Mg2InO4 [P1] by r²SCAN → formation energy per atom -2.26 eV/atom
Ti2GeO3 [P4/mmm] by r2SCAN+U → mean atomic volume 12.9 Å^3/atom
ZnSnSe2 [Pmn21] by r2SCAN+rVV10 → calculated bandgap 0.15 eV
Fe2Co4AlGe [P4/mmm] by r²SCAN → maximum local magnetic moment 3.04 μ_B, μ_0M_s 1.40 T, abs(P(E_F)) 100 %, magnetic energy difference ΔE = E_other − E_FM (lowest-energy other order) 307 meV per magnetic atom
Ga3Se4 [Pnma] by r2SCAN+rVV10 → mean atomic volume 26.6 Å^3/atom
SrMn2ScAsO3(101) slab [I4mm] by r²SCAN → surface energy per unit area 0.87 J m⁻²
Li2WS4 [I-42m] by r2SCAN+D4 → mean atomic volume 24.7 Å^3/atom
CrNi2Ga2 [C2/m] by r²SCAN → maximum local magnetic moment 2.56 μ_B, μ_0M_s 0.01 T, abs(P(E_F)) 1 %
Mn4Ni3PdCu8 [P4/mmm] by r²SCAN → shear modulus μ 65 GPa, tensile modulus 170 GPa
double perovskite LiNd2OsO6 by HSE06 → formation energy per atom -2.51 eV/atom
Fe3MoO6 [P-1] by r2SCAN+U → calculated bandgap 1.11 eV
CeReCl7 [P42/mmc] by r2SCAN+U → formation energy per atom -1.46 eV/atom
BeFe(SCN)4 [P2/m] by r2SCAN+rVV10 → formation energy per atom 0.05 eV/atom
Mg3In2Te6 [C2] by r2SCAN+rVV10 → formation energy per atom -0.74 eV/atom
PtAu2ZrO5 [Pm] by r²SCAN → formation energy per atom -1.40 eV/atom
In2Sb2Te3 [R-3m] by rev-vdW-DF2 → ρ_calc 6.55 g/cc, E_hull (compound itself excluded from the hull) 1 meV/atom, DOS at E_F 0.26 per eV per atom